Computed values

ordered In0.5Ga0.5P0.5Sb0.5 (space group P3m1), +2% biaxial strain in the (0001) plane, indexed on the ordered cell / LDA / D(E) averaged from about 0.4 eV below to about 0.4 eV above EF: 0.182 states/eV per atom
PtCdAl4 (space group C2/m) / PET-OMat-S (machine-learned potential) / mean atomic volume: 19.3 Å³/atom
HfZrBr4Cl4 (space group P2) / PET-OMAD-S+D3(BJ) (machine-learned potential) / mean atomic volume: 27.7 Å³/atom
ordered MgS0.5Se0.5 (space group P3m1), (11-20) face, 6.2 Å thick film / SevenNet-l3i5 (machine-learned potential) / γ_surf: 0.53 J/m^2
Zr2OsCu (space group P4/mmm), neutral missing Os atom (V(Os)), cell size N_atoms = 32 / PBE / D(E) averaged from about 0.4 eV below to about 0.4 eV above EF: 0.813 states/eV per atom
aluminium (space group I4/mmm) / PET-MAD-S 1.6 (machine-learned potential) / bulk modulus B: 84 GPa; vs measured: Al (Fm-3m): bulk modulus 75 GPa (pure, soft)
ordered InSe0.5S0.5 (space group Pm), substitutional Sb impurity at the S site (Sb(S)) (site 2 of 2), site fraction 1/8 / r2SCAN+D3(BJ) / ΔE_sub: 2.20 eV
ordered Cd0.2Hg0.8Se0.8Te0.2 (space group Imm2) / PET-MAD-S 1.6+D3(BJ) (machine-learned potential) / min. optical phonon freq. at Γ (imag. as negative): 19.98 cm⁻¹
zinc monoselenide (space group I-4m2), neutral missing Se atom (V(Se)), biaxially strained by -1% in the (001) plane, supercell of 32 atoms, selenium-rich / revPBE+D3(BJ) (remark: doubtful: it includes the strain energy of another functional's geometry) / defect formation enthalpy ΔHf: 3.95 eV
hcp hafnium metal, (10-10) face, 16.4 Å thick film / r2SCAN / E_vac − EF: 3.89 eV; vs measured: Hf (hcp, P63/mmc): work function 3.9 eV (photoemission)
vacancy-ordered double perovskite rubidium hexabromostannate(IV) (space group Fm-3m), (111) face, 6.1 Å thick film / MACE-MPA-0 (machine-learned potential) / γ_surf: 0.05 J/m^2
corundum-type indium sesquioxide, (10-11) face, 9.2 Å thick film / LDA / VBM depth below vacuum: 6.97 eV; vs measured: In2O3 (Ia-3): ionisation energy 8.15 eV
ordered Cd0.5Mg0.25Zn0.25S0.75Te0.25 (space group Pm), substitutional Tl impurity at the Cd site (Tl(Cd)) (next to 3 S and 1 Te), site fraction 1/8 / HSE06+D3(BJ) / calculated energy separation between the highest filled and lowest empty states: 0.393 eV / net spin magnetisation per cell: 1 μ_B / highest spin magnetic moment among all atomic sites: 0.177 μ_B
orthorhombic iron disulphide, neutral missing Fe atom (V(Fe)), supercell size: 24 atoms, chemical potential limit: Fe-rich / r2SCAN / defect formation enthalpy ΔHf: 2.93 eV
zirconium oxide, (100)-oriented slab, with a thickness of about 7 Å / HSE06@PBE / VBM depth below vacuum: 8.65 eV
Hf2ZrSe5Te (space group P3m1), substitutional Bi impurity at the Te site (Bi(Te)), site fraction 1/4 / SevenNet-0 (machine-learned potential) (remark: doubtful: it includes the strain energy of another functional's geometry) / ΔE_sub: 1.59 eV